Simulation summary

monoclinic K₂AuCuSe₂ [C2/m], under biaxial strain of +1.5% in the (010) plane by HSE06 → lattice constant a 15.24 Å, lattice constant b 4.866 Å, lattice constant c 5.359 Å, density 4.150 g/cm³, mean distance to the nearest neighbour 2.690 Å, shortest distance from K to its first shell of neighbours 3.401 Å
monoclinic C₆H₉AlF₃NO [P2₁/c] by HSE06+D3(BJ) → volume 10.0 Å³/atom
orthorhombic Nb₂Mo₅Co [Pmmm] by PBEsol (remark: without LO-TO splitting) → top optical phonon 268 cm-1
BaSrScFeO6 [F-43m] by r2SCAN (remark: not the ground state) → mean electron mass 0.93 m_e
monoclinic LuCoGaO₄ [Cm], pressurized to 6 GPa by r2SCAN → lattice constant a 5.812 Å, lattice constant b 3.351 Å, lattice constant c 8.522 Å, density 7.558 g/cm³, mean distance to the nearest neighbour 1.960 Å, shortest distance from Co to its first shell of neighbours 1.955 Å
trigonal PbGeSeO₆ [P312], in the unit cell of PbGeTeO₆ by r2SCAN → shear modulus (Hill average) 51.74 GPa, Young's modulus (Hill average) 130.2 GPa, elastic constant C11 222.0 GPa, elastic constant C12 78.30 GPa, elastic constant C13 38.43 GPa
tetragonal V₂FePt₉ [P4/mmm] by BEEF-vdW → calculated band gap 0.00 eV
cubic Ir₂ZnGa [Fm3̄m] by r2SCAN → density of states within about 0.2 eV of the Fermi level 0.225 states/eV per atom, mean Fermi velocity 10.47 10⁵ m/s
La4CuAg5 [Amm2] by PBEsol → elastic Debye temperature 168.2 K
Cs3RbLi2BiAs [P3m1] by HSE06 (remark: doubtful: it relaxed to a cell whose proportions differ from the given one's by over 8%) → energy of formation -0.40 eV/atom
monoclinic ZnPb₂S₂Se [C2], in the unit cell of ZnHg₂S₂Se by PET-OMAD-S (machine-learned potential) → bulk modulus 59 GPa
triclinic Sc₂Re₂BC₂ [P1] by vdW-DF-cx → density of states within about 0.4 eV of the Fermi level 0.400 states/eV per atom
RbKCdO2 [I4mm], -3% biaxial strain in the (001) plane by r²SCANh → calculated smallest direct gap 2.753 eV, median energy of the optical transitions 7.091 eV
rhombohedral CuGeSbSe [R3m], in the unit cell of CuGeAsSe by OFR2 → density of states within about 0.2 eV of the Fermi level 0.095 states/eV per atom
tetragonal LaPd₂GeSb [P4/nmm] by LDA → calculated band gap 0.00 eV
monoclinic CrV₂S₆ [C2/m] by rev-vdW-DF2 (remark: doubtful) → density of states within about 0.2 eV of the Fermi level 0.462 states/eV per atom